Q: What does PET-OMat-S (machine-learned potential) give for Ni4GeSi3 (space group Pm) (+2.25% shear strain between [100] and [001])?
A: The strain energy per atom is 2.372 meV atom⁻¹ and the shear component of the stress tensor is 2.673 GPa.

Q: What does PET-MAD-S 1.6 (machine-learned potential) give for cubic Ga₂PdLi (space group Fm3̄m, #225) (+2.4% biaxial strain in the (001) plane)?
A: The strain energy per atom is 0.641 meV atom⁻¹ and the mean biaxial stress (tension positive) is 0.624 GPa.

Task: estimate the non-SCC DFTB (tight binding) result for β-cristobalite SiO₂ (space group I4̄2d, #122) (+1% biaxial strain in the (001) plane, other dimensions held).
Answer: strain energy per atom 0.428 meV atom⁻¹ and mean biaxial stress (tension positive) 0.473 GPa

Task: estimate the PET-OMat-S (machine-learned potential) result for Mn6IrFeN2 (space group Fm-3m) (-2.4% biaxial strain in the (001) plane).
Answer: strain energy per atom 13.78 meV atom⁻¹ and mean biaxial stress (tension positive) -9.539 GPa

Q: What does PET-OMat-S (machine-learned potential) give for rhombohedral CoRu₃Mo₃ (space group R3m, #160) (-1.5% biaxial strain in the (0001) plane)?
A: The strain energy per atom is 10.22 meV atom⁻¹ and the mean biaxial stress (tension positive) is -7.959 GPa.

Q: What does PET-OMat-S+D3(BJ) (machine-learned potential) give for monoclinic SnSSe (space group Cm, #8) (+2% uniaxial strain along [010])?
A: The strain energy per atom is 2.733 meV atom⁻¹ and the uniaxial tensile stress (negative in compression) is 1.735 GPa.

Task: estimate the GGA-PBEsol result for trigonal In₃As₂Sb (space group P3m1, #156) (+1.5% uniaxial strain along [11-20]).
Answer: strain energy per atom 1.046 meV atom⁻¹ and uniaxial tensile stress (negative in compression) 0.849 GPa

Q: What does GGA-PBE give for tetragonal Al₂YLaO₆ (space group I4̄2m, #121) (+1.6% uniaxial strain along [100], other dimensions held)?
A: The strain energy per atom is 2.526 meV atom⁻¹ and the uniaxial tensile stress (negative in compression) is 5.008 GPa.

Task: estimate the PET-OMat-S (machine-learned potential) result for stannite ZnCu₂GeTe₄ (+1.6% biaxial strain in the (001) plane).
Answer: strain energy per atom 2.637 meV atom⁻¹ and mean biaxial stress (tension positive) 0.908 GPa

Task: estimate the GGA-PBE result for In2Ga3Al3N8 (space group Cm) (+1.5% uniaxial strain along [001]).
Answer: strain energy per atom 2.045 meV atom⁻¹ and uniaxial tensile stress (negative in compression) 3.648 GPa

Q: What does GGA-PBEsol give for rhombohedral Cs₆OBr₄ (space group R3̄c, #167) (-1.5% biaxial strain in the (10-10) plane)?
A: The strain energy per atom is 1.547 meV atom⁻¹ and the mean biaxial stress (tension positive) is -0.374 GPa.

Q: What does HSE give for monoclinic TiZrO₄ (space group P2/c, #13) (+1% biaxial strain in the (010) plane) (remark: doubtful: it includes the strain energy of another functional's geometry)?
A: The strain energy per atom is 1.808 meV atom⁻¹.

Task: estimate the BLYP result for half-Heusler BiPdY (+3% uniaxial strain along [110]).
Answer: strain energy per atom 5.683 meV atom⁻¹ and uniaxial tensile stress (negative in compression) 2.390 GPa

Q: What does GGA-PBEsol give for Zn6SeS2Te3 (space group P31m) (-0.8% biaxial strain in the (0001) plane)?
A: The strain energy per atom is 1.140 meV atom⁻¹ and the mean biaxial stress (tension positive) is -0.970 GPa.

Task: estimate the GGA-PBE result for monoclinic Pt₃NiSi₄ (space group Pm, #6) (+3% biaxial strain in the (100) plane, other dimensions held) (remark: doubtful).
Answer: strain energy per atom 29.04 meV atom⁻¹

Q: What does PET-MAD-S 1.6 (machine-learned potential) give for tetragonal V₂H (space group I4₁/amd, #141) (-1% biaxial strain in the (100) plane)?
A: The strain energy per atom is 2.075 meV atom⁻¹ and the mean biaxial stress (tension positive) is -3.502 GPa.

Q: What does GGA-PBEsol give for wurtzite MgO (+1.5% biaxial strain in the (11-20) plane)?
A: The strain energy per atom is 2.474 meV atom⁻¹ and the mean biaxial stress (tension positive) is 2.373 GPa.

Q: What does SevenNet-l3i5 (machine-learned potential) give for orthorhombic Ti₃SrBa₂O₉ (space group Amm2, #38) (-0.5% biaxial strain in the (001) plane)?
A: The strain energy per atom is 0.628 meV atom⁻¹ and the mean biaxial stress (tension positive) is -1.544 GPa.

Task: estimate the WC result for hexagonal WSi₂ (space group P6₂22, #180) (+2.4% biaxial strain in the (0001) plane).
Answer: strain energy per atom 19.31 meV atom⁻¹ and mean biaxial stress (tension positive) 9.062 GPa

Task: estimate the rigid-ion Morse (force field) result for tetragonal ZrSrO₃ (+1.6% uniaxial strain along [001], other dimensions held).
Answer: strain energy per atom 4.383 meV atom⁻¹ and uniaxial tensile stress (negative in compression) 5.971 GPa

Q: What does SevenNet-0 (machine-learned potential) give for rhombohedral SnMg₂GeO₆ (space group R3, #146) (+1% uniaxial strain along [11-20])?
A: The strain energy per atom is 0.720 meV atom⁻¹ and the uniaxial tensile stress (negative in compression) is 2.145 GPa.

Q: What does Stillinger-Weber (force field) give for trigonal ZnHgSe₂ (space group P3m1, #156) (+1% biaxial strain in the (0001) plane)?
A: The strain energy per atom is 1.780 meV atom⁻¹ and the mean biaxial stress (tension positive) is 1.114 GPa.

Q: What does MACE-MPA-0 (machine-learned potential) give for orthorhombic Co₃PtSi₄ (space group Amm2, #38) (+0.5% biaxial strain in the (010) plane)?
A: The strain energy per atom is 0.365 meV atom⁻¹ and the mean biaxial stress (tension positive) is 0.978 GPa.

Task: estimate the PET-MAD-S 1.6 (machine-learned potential) result for rhombohedral Mo₃Hf₂C₅ (space group R3̄m, #166) (+2% biaxial strain in the (0001) plane).
Answer: strain energy per atom 14.53 meV atom⁻¹ and mean biaxial stress (tension positive) 10.51 GPa

Q: What does MACE-MPA-0 (machine-learned potential) give for hexagonal ZnS (space group P6₃mc, #186) (+4.5% biaxial strain in the (0001) plane)?
A: The strain energy per atom is 34.11 meV atom⁻¹ and the mean biaxial stress (tension positive) is 5.539 GPa.

Task: estimate the PET-OMat-S+D3(BJ) (machine-learned potential) result for trigonal Sn₄ZrS₈Se₂ (space group P3m1, #156) (+1% biaxial strain in the (0001) plane).
Answer: strain energy per atom 2.115 meV atom⁻¹ and mean biaxial stress (tension positive) 1.425 GPa

Task: estimate the GFN1-xTB (tight binding) result for monoclinic Ge₃Si₈C (space group Cm, #8) (-1.5% uniaxial strain along [100]).
Answer: strain energy per atom 0.842 meV atom⁻¹ and uniaxial tensile stress (negative in compression) -0.794 GPa

Q: What does GFN1-xTB (tight binding) give for monoclinic SnSi₅Ge₆ (space group Pm, #6) (+3.6% shear strain between [010] and [100])?
A: The strain energy per atom is 3.541 meV atom⁻¹ and the shear component of the stress tensor is 1.320 GPa.

Q: What does Stillinger-Weber (force field) give for Cd2ZnS3 (space group I-4m2) (+1.5% biaxial strain in the (001) plane)?
A: The strain energy per atom is 3.931 meV atom⁻¹ and the mean biaxial stress (tension positive) is 1.792 GPa.

Task: estimate the revPBE result for tetragonal HgCdSe₂ (space group P4̄m2, #115) (-1% biaxial strain in the (001) plane).
Answer: strain energy per atom 0.665 meV atom⁻¹ and mean biaxial stress (tension positive) -0.331 GPa

Task: estimate the GGA-PBE result for ZnTe (-1% biaxial strain in the (001) plane).
Answer: strain energy per atom 1.577 meV atom⁻¹ and mean biaxial stress (tension positive) -0.621 GPa

Task: estimate the PET-OMat-S (machine-learned potential) result for ilmenite-type MnNiO3 (space group R-3) (+4.5% uniaxial strain along [1-100]) (remark: not the ground state).
Answer: strain energy per atom 14.32 meV atom⁻¹ and uniaxial tensile stress (negative in compression) 10.37 GPa